First-principles data

trigonal CuEuTeO$_6$ (space group P$\bar{3}$1c) was studied in r²SCAN, where its mean Bader charge (Eu) equals 2.22 e, its mean Bader charge (Cu) equals 1.49 e, its mean Bader charge (Te) equals 3.44 e and its mean Bader charge (O) equals -1.19 e.

triclinic Au$_4$CuSi (space group P$\bar{1}$) was studied in r²SCAN, where its mean Bader basin volume (Cu) equals 11.5 Å³, its mean Bader basin volume (Au) equals 19.4 Å³ and its mean Bader basin volume (Si) equals 11.4 Å³.

Within r2SCAN+U, orthorhombic ZnNiSnO$_9$P$_2$ (space group Pnma) is found to have an energy above hull of 68 meV/atom, a density of 4.33 g/cm³ and a formation energy with spin-orbit coupling of -2.075 eV/atom.

Within r²SCAN, orthorhombic Y$_4$C$_5$ (space group Pbam) is found to have a density of 4.77 g/cm³.

Within r²SCAN, SrLaAl3O7 (space group Cmm2) is found to have an elastic constant (C11) of 207 GPa, an elastic constant (C12) of 71.7 GPa, an elastic constant (C13) of 66.3 GPa, an elastic constant (C22) of 241 GPa, an elastic constant (C23) of 79.9 GPa and an elastic constant (C33) of 191 GPa.

Within r²SCAN, orthorhombic PdHgCuO$_4$ (space group Imma) is found to have a calculated least direct gap of 0.60 eV and a calculated band gap with spin-orbit coupling of 0.37 eV.

rhombohedral PdTl$_3$Li$_3$O$_8$ (space group R$\bar{3}$m) was studied in HSE06, where its calculated least direct gap equals 2.28 eV, its calculated band gap with spin-orbit coupling equals 2.26 eV and its calculated least direct gap with spin-orbit coupling equals 2.26 eV.

monoclinic HoDyK$_2$Se$_4$ (space group P2/m) was studied in r2SCAN+rVV10, where its mean Bader charge (K) equals 0.80 e, its mean Bader charge (Dy) equals 1.90 e, its mean Bader charge (Ho) equals 1.91 e and its mean Bader charge (Se) equals -1.35 e.

Ca2AmNbO6 (space group Pc) was studied in r²SCAN, where its mean electron effective mass equals 7.80 m_e.

InSbSeS2 (space group P21/m) was studied in r2SCAN+rVV10, where its mean electron effective mass equals 0.34 m_e.

Within r²SCAN, hexagonal Fe$_3$Zr$_2$Si (space group P6$_3$/mmc) is found to have a bulk modulus of 146 GPa.

monoclinic NpLi$_2$Te$_3$ (space group C2/m) was studied in r2SCAN+rVV10 shifted to the HSE06 gap, where its refractive index at long wavelengths equals 2.98, its electronic permittivity equals 8.90, its refractive index at 589 nm equals 2.95, its birefringence at long wavelengths equals 0.132, its birefringence at 589 nm equals 0.366 and its onset of direct absorption at 1 per μm equals 1.54 eV.

tetragonal Sn$_3$Au$_4$La$_2$Ge (space group P$\bar{4}$m2) was studied in r²SCAN, where its interband ε2 (0.5 eV) equals 62, its interband ε2 (0.75 eV) equals 42, its interband ε2 (1 eV) equals 30, its interband ε2 (1.25 eV) equals 21, its interband ε2 (1.5 eV) equals 22 and its interband ε2 (2 eV) equals 21.

Within r²SCAN, hexagonal Al$_9$Ga$_3$SrO$_{19}$ (space group P6$_3$/mmc) is found to have an electron mass (in the ab plane) of 0.42 m_e and an electron mass (along c) of 0.68 m_e.

monoclinic Au$_3$CuSr$_3$ (space group C2/m) was studied in r²SCAN, where its plasma frequency equals 3.23 eV, its rms Fermi velocity equals 4.44 ×10⁵ m/s, its resistivity times mean free path equals 23.9 ×10⁻¹⁶ Ω m², its lowest plasma frequency equals 2.89 eV, its highest plasma frequency equals 3.68 eV and its resistivity times mean free path along best axis equals 20.9 ×10⁻¹⁶ Ω m².

monoclinic PdNi$_3$Ti$_2$HfAs$_4$ (space group Pm) was studied in r²SCAN, where its volume equals 15.5 Å³/atom.

monoclinic NaGeVS$_3$ (space group P2$_1$/m) was studied in r2SCAN+rVV10, where its hole mass (along b) equals 0.58 m_e, its hole mass (along c) equals 0.68 m_e and its hole mass (normal to the bc plane) equals 3.9 m_e.

tetragonal Al$_3$Fe$_4$Mn (space group P4/mmm) was studied in r2SCAN with spin–orbit coupling, where its spin magnetisation equals 0.44 T.

monoclinic SrRb$_2$As$_2$O$_7$ (space group C2/c) was studied in r²SCAN, where its distance to the next valence band equals 0.00 eV.

monoclinic GaZn$_5$Ni$_4$ (space group C2/m) was studied in r²SCAN, where its electrons per atom (filled shells, Ga 4p) equals 2.9 and its band centre from the Fermi level (filled shells, Ga 4p) equals -3.99 eV.

Within r²SCAN, orthorhombic Ir$_5$Ru (space group Cmmm) is found to have an absorption of a small sphere in water (400 to 700 nm) of 6.8 μm²/μm³ and an absorption of a small sphere in water (700 to 1350 nm) of 1.9 μm²/μm³.

triclinic C$_9$H$_9$Cl$_3$ (space group P$\bar{1}$) was studied in r2SCAN+rVV10 shifted to the HSE06 gap, where its onset of direct absorption at 1 per μm equals 4.99 eV, its calculated onset above band gap equals 0.05 eV, its onset of direct absorption at 10 per μm equals 5.02 eV, its direct absorption at 589 nm equals 0.00 per μm and its efficiency of an ideal solar cell 0.5 μm thick by direct absorption equals 0.0 %.

Within r²SCAN, Y2AgZn16 (space group R3m) is found to have a states at the Fermi level per eV per atom of its element (Y 4d) of 0.88, a states at the Fermi level per eV per atom of its element (Ag 4d) of 0.034 and a states at the Fermi level per eV per atom of its element (Zn 3d) of 0.006.

monoclinic GaKBr$_3$ (space group P2$_1$/m) was studied in r2SCAN+rVV10, where its calculated band gap equals 3.63 eV.

Within r²SCAN, rhombohedral SnInIrBa (space group R3m) is found to have a states at Fermi level with spin-orbit coupling of 0.58 per eV per atom.

Within r²SCAN, tetragonal GaPtPd$_6$ (space group P4/mmm) is found to have a mean Bader charge (Pd) of -0.08 e, a mean Bader charge (Pt) of -0.25 e and a mean Bader charge (Ga) of 0.72 e.

monoclinic PtY$_4$PS$_2$ (space group P2/m) was studied in r²SCAN, where its colour CIELAB (L*) equals 58, its colour CIELAB (a*) equals -8, its colour CIELAB (b*) equals -8 and its colour CIELAB (C*) equals 11.

Within r2SCAN shifted to the HSE06 gap, monoclinic GaCs$_3$O$_3$ (space group C2/m) is found to have a refractive index at long wavelengths of 1.80, an electronic permittivity of 3.25, a refractive index at 589 nm of 1.84, a birefringence at long wavelengths of 0.043, a birefringence at 589 nm of 0.048 and a Abbe number of 31.

Within r²SCAN, tetragonal Cd$_2$Au$_4$La (space group I4/mmm) is found to have a resistivity times mean free path along worst axis of 15.5 ×10⁻¹⁶ Ω m².

Within r2SCAN+rVV10, C15H13BrO5S (space group P-1) is found to have an electron mass (at 9° from b) of 37 m_e.

orthorhombic Pt$_6$Ni$_5$Mo (space group Cmmm) was studied in r²SCAN, where its sizes of spin moments (with spin-orbit coupling, Mo) equals 0.17 μB, its sizes of spin moments (with spin-orbit coupling, Pt) equals 0.17 μB and its net spin moment (with spin-orbit coupling) equals 3.99 μB per formula unit.

rhombohedral CaBiTiP$_3$O$_{12}$ (space group R3c) was studied in r²SCAN, where its nearest neighbours (P–O) equals 1.51 Å, its nearest neighbours (Ti–O) equals 1.93 Å, its nearest neighbours (Bi–O) equals 2.26 Å and its nearest neighbours (Ca–O) equals 2.37 Å.